F-doped GaN (P63mc, 2.78% of N sites substituted, 1.2×10²¹ cm⁻³), periodic array of neutral dopants, at the undoped r2SCAN lattice, site symmetry m, no spin-orbit coupling; HSE06 on r2SCAN geometries (remark: not checked against measurements; another form is close in energy, and other methods may prefer it); energy shift of the top of the valence band on doping, with the cores of the host atoms lined up: -0.076 eV; fraction of spectral weight preserved at the valence band edge: 91 %; F-projected weight of the valence-band edge: 0.3 %